Within r²SCAN+rVV10, C2H8FN4O4P [#9] is found to have a hole effective mass along the b axis of 8.5 m_0 and a m*_h,a of 10 m_0. Within r2SCAN meta-GGA, VCr2Ru5 [Fmm2] is found to have a first-neighbor distance r(Cr–Ru) of 2.59 Å and a first-neighbor distance r(V–Ru) of 2.61 Å. K2CoPt2S4 [#12] was studied in r2SCAN meta-GGA, where its energy above the convex hull equals 38 meV atom⁻¹, its cohesive energy per atom equals 4.11 eV per atom, its theoretical density equals 5.20 g/cc and its energy of formation including the spin-orbit interaction equals -0.808 eV per atom. CaCuAl [#57] was studied in r2SCAN meta-GGA, where its bandwidth of hyperbolic dispersion equals 0.00 eV and its average imaginary part of the interband relative permittivity (800–2500 nm) equals 46. Within r2SCAN meta-GGA, Y5RhIn4 [#123] is found to have a modulus of rigidity of 28.5 GPa, an elastic modulus (E) of 75.0 GPa, a Poisson ratio of 0.32, a theoretical density of 6.64 g/cc, a bulk modulus of 68.3 GPa and a universal anisotropy index A^U of 1.4. Na2(HF2)F2 [#10] was studied in HSE06 hybrid DFT, where its calculated E_g (direct) equals 4.20 eV. Within r²SCAN+U, Fe4OF6 [C2/c] is found to have an average volume per atom of 11.5 Å^3/atom. CaScZn4 [#47] was studied in r2SCAN meta-GGA, where its real dielectric function ε_1(633 nm) equals -8.8 and its dielectric loss factor ε″ at 633 nm wavelength equals 13. Au2AgGa [P4/mmm] was studied in r2SCAN meta-GGA, where its average volume per atom equals 17.1 Å^3/atom. Hg3SiTe2F6 [#12] was studied in r²SCAN + SOC, where its hole-band spin splitting equals 0.00 meV, its VB spin-splitting coefficient α equals 0.00 eV Å, its spin splitting Δ_CB equals 0.00 meV and its CB spin-splitting coefficient α equals 0.00 eV Å. YMg4Pt5 [P4/mmm] was studied in r2SCAN meta-GGA, where its interband part of Im ε(ω) at a photon energy of 3 eV equals 7.2 and its interband part of Im ε(ω) at a photon energy of 5 eV equals 5.9. spinel MgRh2O4 was studied in r2SCAN meta-GGA, where its Mg-site V_zz equals 0.00 ×10²¹ V/m², its Rh-site V_zz equals -2.59 ×10²¹ V/m², its Rh quadrupolar asymmetry parameter η_Q equals 0.00, its O-site V_zz equals -2.05 ×10²¹ V/m², its O quadrupolar asymmetry parameter η_Q equals 0.00 and its O quadrupolar coupling constant C_Q (absolute value) equals 1.27 MHz. Ba3MgTaNbO9 [#156] was studied in r²SCAN shifted to the HSE06 gap, where its ordinary-ray index of refraction at a wavelength of 589 nm equals 2.12 and its refractive index n_c at 589 nm equals 2.10. Nb2Co2InBi [#122] was studied in r2SCAN meta-GGA, where its energy above the convex hull equals 58 meV atom⁻¹, its cohesive energy per atom equals 4.56 eV per atom, its theoretical density equals 9.70 g/cc and its energy of formation including the spin-orbit interaction equals -0.034 eV per atom. Fe3Rh4Ga [P4/mmm] was studied in r2SCAN meta-GGA, where its Drude plasma frequency equals 4.55 eV, its root-mean-square Fermi velocity equals 4.00 ×10⁵ m/s, its ρλ equals 14.0 ×10⁻¹⁶ Ω m² and its transport spin polarisation equals 64 %. Within r²SCAN shifted to the HSE06 gap, SrNiN3 [C2/m] is found to have a refractive index in the long-wavelength limit of 2.54, a high-frequency dielectric constant of 6.45, a refractive index n (λ = 589 nm) of 3.26, a long-wavelength refractive-index anisotropy of 1.324, a birefringence (λ = 589 nm) of 1.813 and a direct absorption onset at α = 1 μm⁻¹ of 2.05 eV. Within r²SCAN+rVV10, Ba2MnAlTe5 [#36] is found to have a net magnetization of 0.15 T and a spin polarization ratio at the Fermi level of 98 %. Within r2SCAN meta-GGA, Ca2Rh3Ir2B4 [#69] is found to have a density of states at the Fermi energy of 0.33 per eV per atom. AlTaS4 [P2/m] was studied in r²SCAN+rVV10, where its effective electron mass in the b direction equals 0.11 m_0, its electron effective mass at 11° from [101] equals 0.56 m_0 and its electron effective mass at 9° from [10−1] equals 2.3 m_0. Within r²SCAN+rVV10, C2H3AgN6O2 [P21/c] is found to have a slope of E_g versus pressure of -110 meV/GPa, a calculated volumetric deformation potential of the energy gap of 2.88 eV, a calculated hydrostatic deformation potential of the lowest direct gap (dE/d ln V) of 2.62 eV and a bulk modulus of 26.1 GPa. YAu3F12 [#167] was studied in r2SCAN meta-GGA, where its modulus of rigidity equals 16.6 GPa, its elastic modulus (E) equals 44.9 GPa, its Poisson ratio equals 0.35, its theoretical density equals 6.19 g/cc, its bulk modulus equals 46.6 GPa and its universal anisotropy index A^U equals 1.6. Pd2ZnIn [P4/mmm] was studied in r2SCAN meta-GGA, where its Pd-site V_zz equals 2.75 ×10²¹ V/m², its Pd quadrupolar asymmetry parameter η_Q equals 0.81, its Pd quadrupolar coupling constant C_Q (absolute value) equals 44.0 MHz, its frequency of the uppermost Pd NQR line equals 12.0 MHz, its Zn-site V_zz equals -1.01 ×10²¹ V/m² and its Zn quadrupolar asymmetry parameter η_Q equals 0.00. Within r2SCAN meta-GGA, FePd6Pt2 [#136] is found to have a Fe 3d orbital occupancy per atom of 6.3, a mean energy of the filled iron 3d states measured from the Fermi level of -4.05 eV, a Pd 4d orbital occupancy per atom of 9.3, a mean energy of the filled palladium 4d states measured from the Fermi level of -2.80 eV, a Pt 5d orbital occupancy per atom of 9.0 and a mean energy of the filled platinum 5d states measured from the Fermi level of -3.11 eV. Ta3NiRu2 [#65] was studied in r2SCAN meta-GGA, where its first-neighbor distance r(Ta–Ni) equals 2.48 Å and its first-neighbor distance r(Ta–Ru) equals 2.66 Å.